We ran BLYP on B₂Rh₅Sc₂Ti [P4/mbm] and found that its density of states within about 0.4 eV of the Fermi energy is 0.336 states/eV per atom. When BeZnSe2 [Pmc21] is calculated with DFT-PBEsol, the volume per atom is 20 Å^3/atom. We ran DFT-PBEsol on a film, in (100) orientation, of AgCaPdSi₂ (~10 Å thick) and found that its workfunction is 4.2 eV. When the W_Ge defect in kesterite Cu₂GeS₄Zn [I4̄] (sublattice concentration 1/4) is calculated with r²SCAN+D3(BJ), the net spin magnetic moment per cell is 2 μB and the maximum site-projected spin moment is 1.105 μB. When the (110) surface of Ti4Fe5Al [P4/mmm] (6.2 Å film) is calculated with EAM (force field), the surface energy γ is 1.7 J m-2. When Co₂Ta₃V [Fmm2] is calculated with DFT-HSE06, the density of states within about 0.4 eV of the Fermi energy is 0.637 states/eV per atom and the formation energy referenced to the I4/mcm phases of Ta₂Co and V₂Co is 32.09 meV/atom. We ran DFT-PBEsol on Al₃As₄In₂P [Cm] and found that its average electron effective mass is 0.08 m₀. When Nb₃TaTi₂(010) surface [P1̄] (5.3 Å thin film) is calculated with DFT-r2SCAN, the surface energy γ is 2.5 J m-2.